DFT results

gas-phase dissociative ionization e⁻ + Ta(OMe) → Ta⁺ + OCH3 + 2 e⁻ by ωB97M-V//ωB97X-D3(BJ) (remark: not checked against measurements; an atom's spin-orbit lowering may be too small) => 0 K thermochemical limit for the reaction 11.93 eV
the gas-phase ion-pair formation e⁻ + SnHF2 → SnF2⁺ + H⁻ + e⁻ by r2SCAN-D4//ωB97X-D3(BJ) (remark: not checked against measurements) => 0 K thermochemical limit for the reaction 11.15 eV
dissociation of an isolated SnCl₃(OH) molecule into SnCl₂(OH) and Cl⁻ upon capture of a free electron by r2SCAN-D4//ωB97X-D3(BJ) (remark: not checked against measurements) => 0 K thermochemical limit for the reaction -0.07 eV
fragmentation of an isolated Ta(SH)₃ molecule into Ta(SH)₂⁻ and SH upon electron attachment by PBE0-D3(BJ)//ωB97X-D3(BJ) (remark: not checked against measurements; a ground state's spin is unsure; the neutral has a lower form) => 0 K thermochemical limit for the reaction 2.62 eV